## zinc-blende GaAs [F-43m], P on Ga's site, charge +1, spin 1/2, about C3v symmetry, nucleus: As with 4 Ga at 2.45 to 2.47 Å, 4.0 Å from the atom with the most spin, mean of 3 alike
r2SCAN on HSE06 geometries results
remark: rough, as it's sensitive to the k-mesh; the isotropic part lacks core polarization; in a test radical the isotropic part was over 25% off the all-electron value
⁷⁵As isotropic hyperfine coupling constant a_iso: 12.6 MHz
⁷⁵As anisotropic hyperfine constant b (A∥ = a + 2b): 2.58 MHz